Computed values

Calculations on SrAu3Ni2 (P6/mmm) with DFT-PBEsol yield a bulk modulus of 125 GPa.
Calculations on ZnPt₄Mn (#123) with DFT-PBEsol (remark: not the ground state) yield a bulk modulus of 219 GPa.
With DFT-r2SCAN, we obtain for AlCrLa₂O₆ (#123) (remark: not the ground state) a bulk modulus of 208 GPa.
With PET-OMat-S (machine-learned potential), we obtain for HgZr₄Hf (#123) (on the lattice of HfZr4Zn) a bulk modulus of 109 GPa.
Calculations on MgPt2 (Fd-3m) with DFT-r2SCAN (remark: doubtful) yield a bulk modulus of 174 GPa.
Calculations on cubic perovskite MoBaO₃ (#221) with HSE12 yield a bulk modulus of 209 GPa.
Calculations on Cd₂SrCl₆ (#12) with SevenNet-l3i5+D3(BJ) (machine-learned potential) yield a bulk modulus of 23 GPa.
Calculations on Cu₄MoTi₅ (#123) with MACE-MPA-0 (machine-learned potential) yield a bulk modulus of 124 GPa.